Simulation summary

Crystal  Symmetry  System  Method  Remark  Result
monoclinic GaAl₅N₆  Cm, No. 8  neutral N-site vacancy (V_N) (site 4 of 6), simulation box of 24 atoms  GGA-PBE  doubtful  net spin moment of the cell 0.125 μB; largest spin moment on one atom 0.012 μB
wurtzite AlAs  P63mc  neutral Al vacancy, 36-atom cell  r²SCAN  doubtful: the moment doesn't fit the electron count, so bands are partly filled on this k-mesh  net spin moment of the cell 1.5 μB; largest spin moment on one atom 0.299 μB
trigonal ordered MoSe₁.₅Te₀.₅  P3m1, No. 156  As substituting for Te (As_Te), 1 out of 4  PBE+D3(BJ)  doubtful: the moment doesn't fit the electron count, so bands are partly filled on this k-mesh  net spin moment of the cell 0.727 μB; largest spin moment on one atom 0.103 μB
Al2PAs  R3m  neutral H interstitial, 28-atom cell  GGA-PBEsol  doubtful: the moment doesn't fit the electron count, so bands are partly filled on this k-mesh  net spin moment of the cell 0.556 μB; largest spin moment on one atom 0.044 μB
ordered MoSe₀.₂₅S₀.₇₅Te  -  neutral Mo-site vacancy (V_Mo) (next to 2 S, 1 Se and 3 Te) in a sheet, simulation box of 36 atoms  r²SCAN  doubtful: the moment doesn't fit the electron count, so bands are partly filled on this k-mesh  net spin moment of the cell 1.492 μB; largest spin moment on one atom 0.232 μB
trigonal ordered Mg₀.₂₅Zn₀.₇₅O  P3m1, No. 156  Ag substituting for Mg (Ag_Mg), 1 out of 4  PW91  -  net spin moment of the cell 1 μB; largest spin moment on one atom 0.318 μB
rutile HfO₂  -  N substituting for O (N_O), N doping level: 25%  GGA-PBE  -  net spin moment of the cell 1 μB; largest spin moment on one atom 0.518 μB
hexagonal ordered GaSe₀.₅S₀.₅  P6₃mc, No. 186  As substituting for S (As_S), biaxial ε∥ = -1.5% on (0001), doping level 1/8  SCAN  doubtful: the moment doesn't fit the electron count, so bands are partly filled on this k-mesh  net spin moment of the cell 0.562 μB; largest spin moment on one atom 0.060 μB
moissanite-6H (SiC)  -  P substituting for C (P_C) (site 1 of 3), 1 out of 24  PBE0  doubtful  net spin moment of the cell 0.500 μB; largest spin moment on one atom 0.009 μB
alpha-TiCl3  R-3  Cd substituting for Ti, 12.5% Cd  r²SCAN+D3(BJ)  -  net spin moment of the cell 6 μB; largest spin moment on one atom 0.735 μB
Mg3MnO4  C2/m  neutral Mg-on-Mn antisite, 32-atom cell  GGA-PBE  -  net spin moment of the cell 5.001 μB; largest spin moment on one atom 4.378 μB
cubic ordered Al₀.₇₅Ga₀.₂₅N  Pm3̄m, No. 221  neutral Al-site vacancy (V_Al), simulation box of 32 atoms  GGA-PBEsol  doubtful: the moment doesn't fit the electron count, so bands are partly filled on this k-mesh  net spin moment of the cell 0.699 μB; largest spin moment on one atom 0.040 μB
orthorhombic Li₃CrO₄  Pmn2₁, No. 31  F substituting for O (F_O) (site 2 of 3), F doping level: 6.25%  r²SCANh  doubtful  net spin moment of the cell 5 μB
pyrite-type CdS₂  -  Br substituting for S (Br_S), 1 out of 16  LDA  doubtful  net spin moment of the cell 1 μB
trigonal AlSb  P3m1, No. 156  neutral Al-site vacancy (V_Al), biaxial ε∥ = -0.75% on (0001), 36 atoms/cell  GGA-PBEsol  doubtful  net spin moment of the cell 0.127 μB; largest spin moment on one atom 0.014 μB
Mg2AlNbO6  R3  Na substituting for Mg (site 2 of 2), 1 in 8  GGA-PBE  -  net spin moment of the cell 0.963 μB; largest spin moment on one atom 0.111 μB
Si₃H  -  Sb substituting for Si (Sb_Si) (site 2 of 3) in a sheet, 1 out of 24  GGA-PBE  doubtful  net spin moment of the cell 0.330 μB; largest spin moment on one atom 0.008 μB
Cu6Hg3As4S12  R3  neutral As vacancy (site 2 of 2), 25-atom cell  PBEsol+D3(BJ)  doubtful  net spin moment of the cell 0.031 μB; largest spin moment on one atom 0.003 μB
GeBi₂Te₄  -  As substituting for Te (As_Te) (next to 3 Bi) in a sheet, 1 out of 16  GGA-PBE  doubtful  net spin moment of the cell 0.307 μB; largest spin moment on one atom 0.022 μB
CsTlSnF6  P3m1  neutral F interstitial, 27-atom cell  PW91  -  net spin moment of the cell 1 μB; largest spin moment on one atom 0.398 μB
MgZn3S2Se2  P3m1  In substituting for Zn (next to 4 Se), 1 in 12  WC  doubtful: the moment doesn't fit the electron count, so bands are partly filled on this k-mesh  net spin moment of the cell 0.661 μB; largest spin moment on one atom 0.197 μB
monoclinic InGaAl₄N₆  Cm, No. 8  S substituting for N (S_N) (site 5 of 6), S doping level: 16.7%  PBE+D2  doubtful  net spin moment of the cell 0.091 μB; largest spin moment on one atom 0.017 μB
MgO  Fm-3m  Sb substituting for Mg, 1 in 16  mBJ  -  net spin moment of the cell 1 μB; largest spin moment on one atom 0.284 μB
WSeS  C2/m  Sb substituting for Se (site 1 of 2), 1 in 8  PBE+D3(BJ)  doubtful  net spin moment of the cell 0.498 μB; largest spin moment on one atom 0.057 μB